{"compound": "(310)-oriented cubic ordered Ba0.75Sr0.25O surface", "space_group": "Pm-3m", "method": "r2SCAN meta-GGA", "surface energy [J m-2]": 0.56}
{"compound": "MoPd7", "space_group": "Fm-3m", "method": "r2SCAN meta-GGA", "atomic volume [A^3/atom]": 14.9}
{"compound": "rhombohedral CaVO2", "space_group": "R-3m", "method": "r2SCAN+U", "remark": "without scattering by spins", "BTE-calculated LTC along the a axis at 300 K using r2SCAN+U [W/mK]": 33.08, "lattice contribution to the thermal conductivity along b at 300 K (Peierls–Boltzmann equation, r2SCAN with a Hubbard U correction) [W/mK]": 33.08, "c-axis lattice thermal conductivity at 300 K from the Boltzmann transport equation with r2SCAN+U [W/mK]": 26.99, "largest principal value of the r2SCAN+U BTE lattice thermal conductivity tensor at 300 K [W/mK]": 33.08, "average κ_L at 300 K without isotope scattering (r2SCAN+U, phonon BTE) [W/mK]": 31.82}
{"compound": "trigonal K2BaO2", "space_group": "P-3m1", "method": "r2SCAN+rVV10", "volumetric mass density [g/cm3]": 3.96, "E_hull (compound itself excluded from the hull) [meV atom⁻¹]": 40, "cohesive energy per atom [eV per atom]": 3.77}
{"compound": "hexagonal Zr5AlPb3", "space_group": "P63/mcm", "method": "the Boltzmann equation for a metal (r2SCAN, scaled by Ziman's formula, with PBEsol's spin-orbit correction)", "phonon-limited resistivity at 77 K from the Ziman formula (r2SCAN, including any spin-orbit correction) [μΩ cm]": 15.38}
{"compound": "MgCu4Sn-type YMgNi4", "method": "r2SCAN meta-GGA", "remark": "the magnetic order is undecided", "net magnetic moment μ [μ_B/atom]": 0.08}
{"compound": "monoclinic ordered Mg0.8Zn0.2O", "space_group": "C2/m", "method": "r2SCAN+rVV10", "volumetric mass density [g/cm3]": 4.33, "E_hull (compound itself excluded from the hull) [meV atom⁻¹]": 14, "cohesive energy per atom [eV per atom]": 5.06}
{"compound": "elpasolite Rb2NaAlF6", "space_group": "Fm-3m", "method": "r2SCAN meta-GGA", "bulk modulus B [GPa]": 50}
{"compound": "cubic MgZr3N", "space_group": "Pm-3m", "method": "isotropic Eliashberg theory in r2SCAN", "isotropic Eliashberg T_c [K]": 0.2}
{"compound": "(113)-oriented tetragonal CaAg6Ge2 surface", "space_group": "P4/mmm", "method": "r2SCAN+rVV10", "vacuum work function [eV]": 4.16}
{"compound": "CrSb2S4Br", "space_group": "C2/m", "method": "r2SCAN meta-GGA", "net magnetic moment μ [μ_B/atom]": 0.00}
{"compound": "zinc blende beryllium polonide", "space_group": "F-43m", "method": "r2SCAN meta-GGA", "m*_DOS,e [m_e]": 0.94, "hole density-of-states effective mass [m_e]": 1.23, "minimum energy separation to the next conduction band for states near the CBM [eV]": 0.85, "smallest principal value of the conduction-band effective mass tensor [m_e]": 0.37, "m*_e along the heaviest axis [m_e]": 0.37, "magnitude of the exchange splitting of the conduction band edge [eV]": 0.00}
{"compound": "tetragonal ordered Mg0.5Cd0.5SnP2", "space_group": "I-4", "method": "r2SCAN meta-GGA", "formation enthalpy [eV per atom]": -0.30}
{"compound": "rhombohedral MgSb2Te4", "space_group": "R-3m", "method": "Boltzmann equation in r2SCAN+rVV10", "coherence fraction κ_C/(κ_P + κ_C) at 300 K from r2SCAN BTE calculations [%]": 10.34, "κ_L anisotropy (max/min) at 300 K from the r²SCAN phonon BTE": 3.00, "r2SCAN BTE phonon thermal conductivity κ_ph in the direction of poorest heat conduction at 300 K [W/mK]": 0.64, "average relative linewidth ⟨Γ/ω⟩ at 300 K from the r2SCAN phonon Boltzmann equation [%]": 3.80, "r2SCAN BTE lattice thermal conductivity at 300 K, averaged over x, y and z [W/mK]": 1.49}
{"compound": "Ti2Ni-type Hf2Co", "method": "r2SCAN meta-GGA", "net magnetic moment μ [μ_B/atom]": 0.00}
{"compound": "TaPd5", "space_group": "Cmmm", "method": "r2SCAN meta-GGA", "volumetric mass density [g/cm3]": 13.00, "E_hull (compound itself excluded from the hull) [meV atom⁻¹]": -11, "cohesive energy per atom [eV per atom]": 5.13, "DOS(E_F) [per eV per atom]": 0.47}
{"compound": "trigonal Co4Ni7Cu", "space_group": "P-3m1", "method": "r2SCAN meta-GGA", "remark": "the magnetic order is undecided", "largest site-resolved magnetic moment [Bohr magnetons]": 2.00, "saturation magnetization [T]": 1.13, "absolute value of the spin polarization at E_F [%]": 70, "energy of the lowest non-ferromagnetic order relative to the ferromagnetic state [meV per magnetic atom]": 1}
{"compound": "LaTc2Si2", "space_group": "Imma", "method": "r2SCAN meta-GGA", "net magnetic moment μ [μ_B/atom]": 0.00}
{"compound": "NdMoBO6", "space_group": "P21/c", "method": "r2SCAN+D4", "formation enthalpy [eV per atom]": -2.83}
{"compound": "(211)-oriented orthorhombic HoPt surface", "space_group": "Pnma", "method": "r2SCAN meta-GGA", "vacuum work function [eV]": 3.40}
{"compound": "NaZn2GaTe4", "space_group": "I-42m", "method": "r2SCAN meta-GGA", "volumetric mass density [g/cm3]": 4.88, "E_hull (compound itself excluded from the hull) [meV atom⁻¹]": 49, "cohesive energy per atom [eV per atom]": 2.59}
{"compound": "rhombohedral ordered Mg0.5Zn0.5Te0.5Se0.5", "space_group": "R3m", "method": "Boltzmann equation in r2SCAN+rVV10", "coherence fraction κ_C/(κ_P + κ_C) at 300 K from r2SCAN BTE calculations [%]": 0.45, "κ_lat anisotropy (most conductive over least conductive direction) at T = 300 K in r2SCAN with a dispersion correction": 1.34, "lowest directional κ_L at 300 K (r2SCAN+vdW) [W/mK]": 11.13, "mean fractional phonon linewidth ⟨Γ/ω⟩ at T = 300 K from vdW-corrected r²SCAN [%]": 0.9, "r2SCAN BTE lattice thermal conductivity at 300 K, averaged over x, y and z [W/mK]": 13.68}
{"compound": "hexagonal Mg2InN", "space_group": "P63/mmc", "method": "G0W0@r2SCAN", "inelastic lifetime τ of 2 eV electrons in the G0W0 approximation [fs]": 6.2, "electron inelastic mean free path λ at 2 eV in the G0W0 approximation [nm]": 9.2, "electron inelastic mean free path λ at 5 eV in the G0W0 approximation [nm]": 1.6, "τ_h at 2 eV (G₀W₀) [fs]": 6.0, "hole IMFP at 2 eV (G0W0) [nm]": 2.7}
{"compound": "orthorhombic SrIrIn2", "space_group": "Cmcm", "method": "r2SCAN meta-GGA", "square root of the Fermi-surface average of v_F² [10⁵ m/s]": 5.77, "ω_p,a [eV]": 4.76, "ω_p,b [eV]": 2.82, "c-axis plasma frequency [eV]": 4.50}
{"compound": "tetragonal CsAu2In2", "space_group": "I4/mmm", "method": "r2SCAN meta-GGA", "net magnetic moment μ [μ_B/atom]": 0.00}
{"compound": "rhombohedral TlIBr2", "space_group": "R-3m", "method": "DD-r2SCANH with spin-orbit coupling", "theoretical bandgap energy [eV]": 2.87}
{"compound": "aragonite-type lanthanum orthoborate", "method": "AMSET without the carriers' screening of phonons (r2SCAN's bands fitted to HSE06's, with spin-orbit coupling)", "Fröhlich scattering fraction for electrons in the impurity-free crystal at 600 K [%]": 95, "n-type power factor anisotropy at 600 K (AMSET, best-axis peak over worst-axis value at the same doping)": 8.7, "peak n-type thermoelectric power factor S²σ at 600 K along the most favorable axis, from AMSET [μW/(cm K²)]": 3.3, "AMSET n-type conductivity at 600 K for n = 10¹⁹ cm⁻³ [S/cm]": 1, "μ_e (n = 10¹⁹ cm⁻³, 600 K, AMSET) [cm²/Vs]": 0.0}
{"compound": "(101)-oriented tetragonal Ag2MgGeO4 surface", "space_group": "I-4", "method": "r2SCAN meta-GGA", "remark": "may be polar", "surface energy [J m-2]": 0.95}
{"compound": "MgZr2O5", "space_group": "Cmcm", "system": "(110) surface", "method": "r2SCAN meta-GGA", "surface energy [J m-2]": 0.94}
{"compound": "rhombohedral HgInPSe", "space_group": "R3m", "method": "r2SCAN+rVV10", "modulus of elasticity in shear [GPa]": 23, "modulus of elasticity in tension [GPa]": 61}
{"compound": "Ti5Al2C3 MAX phase", "method": "phonons alone in PBEsol, at 300 K", "electron MFP at 300 K [nm]": 12.6}
{"compound": "orthorhombic ordered Mg0.8Cd0.2Se", "space_group": "Cmc21", "method": "r2SCAN+rVV10", "formation enthalpy [eV per atom]": -1.31}